Simulation summary

cubic RhSbSe (P213) was studied in r2SCAN, where its volume equals 20.1 A^3/atom.
Within PBE, LuHfRh2 (Fm-3m) is found to have a volume of 18.2 A^3/atom.